Computed values

orthorhombic Au5AgY6 (No. 65)
functional: r2SCAN meta-GGA
unscreened intraband plasma energy: 4.81 eV
minimum unscreened ħω_p over polarizations: 4.73 eV
lowest plasmon energy: 11.94 eV
localized surface plasmon resonance quality factor −ε_1/ε_2 at 633 nm: 0.67
fraction of incident sunlight absorbed by an opaque specimen: 38 %
daylight transmittance of a 10 nm film: 55 %

hexagonal SnZr4MgC2 (No. 187)
functional: r2SCAN meta-GGA
unscreened intraband plasma energy: 3.57 eV
minimum unscreened ħω_p over polarizations: 1.61 eV
lowest plasmon energy: 15.97 eV
localized surface plasmon resonance quality factor −ε_1/ε_2 at 633 nm: 0.09
fraction of incident sunlight absorbed by an opaque specimen: 47 %
daylight transmittance of a 10 nm film: 33 %

SrMg2Au4 (I4/mmm)
functional: r2SCAN meta-GGA
unscreened intraband plasma energy: 5.34 eV
minimum unscreened ħω_p over polarizations: 5.25 eV
lowest plasmon energy: 8.24 eV
localized surface plasmon resonance quality factor −ε_1/ε_2 at 633 nm: 0.38
fraction of incident sunlight absorbed by an opaque specimen: 35 %
daylight transmittance of a 10 nm film: 22 %

monoclinic Sc6As5Te (No. 12)
functional: r2SCAN meta-GGA
unscreened intraband plasma energy: 3.20 eV
lowest plasmon energy: 0.76 eV
extent of the optically clear region above the plasmon energy: 0.00 eV
fraction of incident sunlight absorbed by an opaque specimen: 61 %
daylight transmittance of a 10 nm film: 33 %
width of the hyperbolic region: 0.00 eV

HfPdIn (P-62m)
functional: r2SCAN meta-GGA
unscreened intraband plasma energy: 2.53 eV
minimum unscreened ħω_p over polarizations: 0.84 eV
lowest plasmon energy: 12.62 eV
fraction of incident sunlight absorbed by an opaque specimen: 46 %
daylight transmittance of a 10 nm film: 17 %
width of the hyperbolic region: 0.31 eV

BaPt2Sn2 (P4/nmm)
functional: r2SCAN meta-GGA
unscreened intraband plasma energy: 4.31 eV
minimum unscreened ħω_p over polarizations: 2.84 eV
lowest plasmon energy: 11.83 eV
localized surface plasmon resonance quality factor −ε_1/ε_2 at 633 nm: 0.75
fraction of incident sunlight absorbed by an opaque specimen: 38 %
daylight transmittance of a 10 nm film: 37 %

orthorhombic HfSc3 (No. 44)
functional: r2SCAN meta-GGA
unscreened intraband plasma energy: 2.79 eV
minimum unscreened ħω_p over polarizations: 2.37 eV
lowest plasmon energy: 7.94 eV
fraction of incident sunlight absorbed by an opaque specimen: 46 %
daylight transmittance of a 10 nm film: 21 %
width of the hyperbolic region: 0.00 eV

cubic Nb3CrBa4O12 (No. 229)
functional: r2SCAN+U
unscreened intraband plasma energy: 2.31 eV
lowest plasmon energy: 1.44 eV
extent of the optically clear region above the plasmon energy: 0.00 eV
fraction of incident sunlight absorbed by an opaque specimen: 77 %
daylight transmittance of a 10 nm film: 95 %
average interband contribution to Im(ε) in the 800–2500 nm range: 5.4